Compound; Symmetry; System; Functional; Remark; Result; measured
TaSSe; P63mc; free-standing 2D crystal, layer count 1; LDA; doubtful; work function 5.93 eV; -
4H-barium manganese trioxide; P63/mmc; Va(Ba)^{0} center (site 2 of 2), 40-atom simulation cell; PBEsol; not the ground state; "net magnetic moment of the simulation cell (spin only) 22 μB; maximum spin magnetic moment on a single atom 2.275 μB"; -
PdAuSn6Bi2; P2; (001)-oriented surface, 17.6 Å thick film; LDA; -; computed Eg 0.00 eV; -
AuIn4; C2/m; -; AM05; -; near-Fermi-level density of states (DOS, window half-width ≈ 0.2 eV) 0.387 states/eV per atom; -
Ag2CS3; Cmc21; -; PBE; -; computed Eg 0.26 eV; -
CrCl3; -; sheet; PBE; -; CBM depth below vacuum 4.64 eV; -
B4PN3; Cm; -; GFN1-xTB (tight binding); -; me* 1.96 m₀; -
TaWS4; C2/m; -; PBE; doubtful: it includes the strain energy of another functional's geometry; ΔEf -1.00 eV/atom; -
SnO2 (tin(IV) oxide); -; slab model of the (001) surface, thickness: approx. 8 Å; RPBE; -; CBM depth below vacuum 5.80 eV; -
β-HgS; F-43m; (110) surface, 16.7 Å film; PBEsol; -; ionization energy 5.54 eV; HgS (phase not stated): ionisation energy = 5.9 eV (photoelectric threshold)
HfSnS2Se2; Pm; sheet, 1 layer; r²SCAN+rVV10; doubtful; work function 6.16 eV; -
MoRu2Ir2Al4; P3m1; Va(Al)^{0} center (next to 1 Ir, 3 Mo and 6 Ru), 36-atom supercell, referenced to the pure elements; r2SCAN; -; E_f -0.02 eV; -
ZrTiO4 (zirconium titanate); I41/a; (001)-oriented surface, 5.2 Å thick film; SevenNet-0 (machine-learned potential); -; γ_surf 0.70 J/m2; -
WMoSi4; P2; Ta(W) center (site 2 of 3), substitution level 1/6; PBE; -; "length of lattice vector a 4.631 Å; length of lattice vector b 6.605 Å; length of lattice vector c 8.037 Å; ⟨dNN⟩ (dopant site, 10-fold coordination) 2.651 Å; relative change in mean atomic volume 0.604 %"; -
wurtzite gallium monoarsenide; -; (11-20)-oriented surface, 6.0 Å thick film; PBE+D3; doubtful: it includes the strain energy of another functional's geometry; γ_surf 0.71 J/m2; GaAs (zinc-blende, F-43m): surface energy = 0.86 J/m² ((110) face)
HgZnS2; P3m1; (11-20) surface, 5.9 Å film; HSE06@PBE; -; ionization energy 6.65 eV; -
InGaAlSb3; P3m1; (11-20)-oriented surface, 4.4 Å thick film; PBEsol; -; γ_surf 0.44 J/m2; -
Mg2CuAg3; R-3m; -; PET-OMat-S (machine-learned potential); -; ΔEf -0.08 eV/atom; -
RuFe2Ni; P4/mmm; (110) surface, 4.2 Å film; PBEsol; -; γ_surf 2.37 J/m2; -
BaCu2As2; I4/mmm; (100)-oriented surface, 10.5 Å thick film; LDA; -; near-Fermi-level density of states (DOS, window half-width ≈ 0.2 eV) 0.525 states/eV per atom; -
Si5GeN8; Pm; Va(Si)^{0} center (site 1 of 5), 28-atom supercell, referenced to the pure elements; MACE-MPA-0 (machine-learned potential); -; E_f 11.47 eV; -
SnSiGe2; Fmm2; -; PET-MAD-S 1.6 (machine-learned potential); -; atomic volume 26.4 Å3/atom; -
WMoN; P2/m; (110) surface, 9.9 Å film; MACE-MPA-0 (machine-learned potential); -; γ_surf 1.88 J/m2; -
CsCd4As3; C2/m; -; PBE; -; near-Fermi-level density of states (DOS, window half-width ≈ 0.4 eV) 0.073 states/eV per atom; -